At the PBEsol level, CdMgSSe [P3m1] (-1.5% biaxial strain in the (0001) plane) (remark: without LO-TO splitting) shows an ω<sub>max</sub>(Γ) of 323 cm⁻¹.
At the WC level, AuInPd<sub>2</sub> [P4/mmm] shows a mean density of states in a window of roughly ±0.2 eV centred on E<sub>F</sub> of 0.304 states/eV per atom.
At the PBEsol on HSE06 bands + SOC level, Al<sub>2</sub>GaN<sub>4</sub>Sc [R3m] (+2.25% biaxial strain in the (0001) plane) shows an isotropic average of the electron mobility at T = 300 K of 921.6 cm²/(V s), an average electron mobility μ<sub>e</sub> parallel to the strain plane at 300 K of 1017 cm²/(V s), a μ<sub>n</sub> (300 K, normal to strain plane) of 730.8 cm²/(V s), a directionally averaged hole mobility at 300 K of 22.30 cm²/(V s), a hole mobility at 300 K averaged over directions in the strained plane of 33.18 cm²/(V s) and a hole drift mobility perpendicular to the plane of strain (T = 300 K) of 0.530 cm²/(V s).
According to PBEsol, NbV<sub>3</sub> [P4/mmm] (remark: doubtful) has a bulk resistivity at room temperature of 33.3 uOhm cm.
At the rVV10 level, ClFISc [R3m] shows a ρ of 4.241 g/cm³, a mean nearest-neighbor separation of 2.566 Å, an a of 3.820 Å, a c lattice constant of 21.03 Å and a mean distance d<sub>avg</sub> of the 3 nearest atoms from the Sc site of 2.206 Å.
According to PBEsol, BeF<sub>2</sub>H<sub>2</sub>Mg [C2] (remark: doubtful: two programs disagree under PBEsol) has a cell volume per atom of 15.1 Å³/atom.
According to PET-MAD-S 1.6 (machine-learned potential), SrTe (strontium monotelluride) [P6<sub>3</sub>/mmc] has a softest optical mode frequency at q = 0 (negative if unstable) of 80.40 cm⁻¹.
At the GFN1-xTB (tight binding) level, Si<sub>4</sub>Sn [Imma] shows a cell volume per atom of 23.8 Å³/atom.
At the MACE-MPA-0 (machine-learned potential) level, FeV<sub>5</sub> [Cmmm] (remark: without LO-TO splitting) shows an ω<sub>max</sub>(Γ) of 280 cm⁻¹.
At the HSE06 level, BHfRh<sub>3</sub> [Pm-3m] shows a cell volume per atom of 13.6 Å³/atom.
At the HSE06 level, Cs<sub>2</sub>ZrF<sub>6</sub> (caesium hexafluorozirconate) [P-3m1] shows a computed E<sub>gap</sub> of 9.28 eV.
According to r2SCAN, BaCaS2O8 [R-3] has an electron band mass of 0.49 m_0.
According to r2SCAN+rVV10, MoSTe [R3m] has a cell volume per atom of 21.3 Å³/atom.
According to HISS, PtS [P42/mmc] has a computed E<sub>gap</sub> of 2.31 eV. As measured, it has a band gap of 0.64 eV (tetragonal, B17, polycrystal, thermal gap, p-type).
According to r2SCAN+SOC, Au<sub>2</sub>Pd<sub>2</sub>Zn [I4/mmm] has a formation energy per atom of -0.33 eV per atom.
According to HSE06, Ba<sub>2</sub>CdGa<sub>2</sub>O<sub>6</sub> [C2/m] has a softest optical mode frequency at q = 0 (negative if unstable) of -55.23 cm⁻¹.
According to HSE06, HfRu<sub>2</sub>Si [Fm-3m] has a computed minimum vertical band gap of 0.930 eV.
At the r2SCAN level, Fe2CoPt6Ni3 [C2/m] shows a magnetic moment of 1.17 Bohr magnetons per atom.
According to rVV10, Mo<sub>2</sub>S<sub>5</sub>Se<sub>3</sub>Ti<sub>2</sub> [P3m1] (remark: without LO-TO splitting) has an ω<sub>max</sub>(Γ) of 413 cm⁻¹.
At the r2SCAN level, HLuSe [P-6m2] shows a formation energy per atom of -1.56 eV per atom.
According to PBEsol, AgCu<sub>4</sub>Sr [F-43m] (on the lattice of SrPd4Ag) has a mean density of states in a window of roughly ±0.2 eV centred on E<sub>F</sub> of 0.527 states/eV per atom, an orientationally averaged unscreened plasma frequency of 4.578 eV and a direction-averaged ρλ of 14.49 10⁻¹⁶ Ω m².
At the MACE-MPA-0 (machine-learned potential) level, O<sub>6</sub>PbSnSr<sub>2</sub> [P2<sub>1</sub>/c] (at 4 GPa) shows a cell volume per atom of 14.1 Å³/atom.
At the r2SCAN level, Cu<sub>4</sub>InZr [F-43m] (remark: without LO-TO splitting) shows an ω<sub>max</sub>(Γ) of 300 cm⁻¹.
At the LDA level, AgBiIn<sub>2</sub>Sn [P3m1] shows a cell volume per atom of 26.3 Å³/atom.